Calculated properties

HfTa<sub>3</sub>Nb<sub>2</sub>C<sub>6</sub> in P3m1 / HSE06 hybrid DFT / calculated band gap: 0.00 eV
Cu<sub>2</sub>MgIn<sub>2</sub>Se<sub>5</sub> in Cm / r2SCAN meta-GGA (remark: without LO-TO splitting) / highest zone-center phonon: 308 cm⁻¹
PdAu<sub>2</sub>Zn<sub>2</sub> in R-3m, under biaxial strain of -1% in the (0001) plane / r2SCAN meta-GGA / lattice constant a: 4.266 Å / lattice constant c: 14.61 Å / density: 13.65 g/cm³ / mean distance to the nearest neighbour: 2.608 Å / shortest distance from Au to its first shell of neighbours: 2.602 Å / longest distance from Au to its first shell of neighbours: 3.292 Å
CsPbBr<sub>2</sub>Cl in Cmc2<sub>1</sub> / HSE06 hybrid DFT / calculated band gap: 3.72 eV; vs experiment: CsPbBr2Cl (phase not stated): band gap = 2.57 eV (polycrystal)
Hg<sub>2</sub>SnSiAs<sub>4</sub> in I-4, under biaxial strain of -1% in the (001) plane / SG4 / volume: 25.7 Å³ per atom
Cd<sub>2</sub>MnS<sub>3</sub> in P6<sub>3</sub>mc / DFT-LDA (remark: not the ground state; doubtful: it includes the strain energy of another functional's geometry) / formation energy: -0.48 eV per atom
Mg<sub>4</sub>LaCd in P4/mmm / AM05 / volume: 24.2 Å³ per atom
BaPtIn<sub>5</sub> in P4/mmm / MACE-MPA-0 (machine-learned potential) / lowest optical phonon at the zone centre (negative if imaginary): 39.63 cm⁻¹
NiAg2In in I4/mmm / HSE06 hybrid DFT (remark: without LO-TO splitting) / highest zone-center phonon: 176 cm⁻¹
Zr<sub>2</sub>In in P6<sub>3</sub>/mmc / HSE06 hybrid DFT / elastic constant C33: 209.9 GPa / elastic constant C44: 53.11 GPa / Poisson's ratio (Hill average): 0.287 / longitudinal speed of sound in a polycrystal: 4.876 km/s / transverse speed of sound in a polycrystal: 2.666 km/s / elastic Debye temperature: 314.6 K
Ni<sub>3</sub>S<sub>2</sub> in R32 / DFT (PBEsol) / formation energy: -0.47 eV per atom; vs experiment: formation enthalpy = -47.5 kcal/mol, or -0.412 eV/atom (298 K, H2-H2S equilibrium)
LaTi<sub>2</sub>AlC in P4/mmm / DFT-LDA / density of states within about 0.2 eV of the Fermi level: 0.975 states/eV per atom
HfPbGe<sub>2</sub>O<sub>8</sub> in Cmm2 / vdW-DF-cx / calculated band gap: 0.68 eV
HgZnSe2 in Pmc21 / PET-OMat-S (machine-learned potential) (remark: without LO-TO splitting) / highest zone-center phonon: 201 cm⁻¹
CaRuO4 in I41/a, -1% biaxial strain in the (001) plane / r2SCAN+rVV10 / magnetic moment: 0.00 μB per atom
BaNi<sub>2</sub>Si in Pmmn / PET-OMat-S (machine-learned potential) (remark: without LO-TO splitting) / highest zone-center phonon: 379 cm⁻¹